Computed values

1. Co4Rh (space group I4/m): WC net magnetization 1.52 Bohr magnetons per atom
2. Zn3PbSSe3 (space group Pmm2): HSE06 theoretical direct band gap 2.188 eV
3. V2ScYO8 (space group I-4), (001) biaxial strain, ε = -0.75%: PBEsol energy relative to the unstrained structure 1.182 meV per atom, ⟨σ_∥⟩ (tension positive) -2.331 GPa
4. Zr2WTaC4 (space group P2/m), lattice fixed to that of TaWV2C4: PBEsol room-temperature resistivity 13.5 μΩ-cm